Calculated properties

When a top Hf atom (originally bonded to 6 F; already out on the surface, 6.3 Å from its lattice site) carrying 2 hfac (the surface has 2 F fewer) on fluorinated m-HfO2(-111) with 18.3 F/nm² (reconstructed surface, 1.31 nm² cell) is calculated with r2SCAN+rVV10 (remark: crowded by its periodic images; the surface has many rebuilt forms, and lower ones may exist; the surface is metastable, as it has a lower form), the Bader charge of the Hf atom is 2.85 e, the total Bader charge of the ligands is -1.24 e, the outward displacement of the Hf atom is -0.16 Å, the length of the Hf atom's shortest bond to the surface is 2.06 Å and the number of the Hf atom's remaining bonds to the surface is 3. We ran DFT-r2SCAN on Hf on Al's site in InAl3P4 (P-43m) (an ordered alloy) and found that its Bader charge of the Hf atom (defect charge +1) is 1.95 e. When a top Hf atom (originally bonded to 6 F) carrying 3 Me2amd (the surface has 3 F fewer; Me2amd = N,N'-dimethylacetamidinate) on HfF4 (-111) (1.78 nm² surface cell) is calculated with r2SCAN+rVV10 (remark: a state may be metastable), the Bader charge of the Hf atom is 2.66 e, the total Bader charge of the ligands is -1.45 e, the outward displacement of the Hf atom is 0.64 Å, the length of the Hf atom's shortest bond to the surface is 2.15 Å and the number of the Hf atom's remaining bonds to the surface is 2. We ran DFT-r2SCAN on Hf replacing Zn (Hf_Zn) in ordered Mg0.25Zn0.75Se (P-43m, No. 215) (atomically ordered alloy) and found that its Bader charge of the Hf atom (defect charge +2) is 2.07 e, its Bader charge of the Hf atom (defect charge +1) is 1.77 e and its Bader charge of the Hf atom (defect charge 0) is 1.89 e.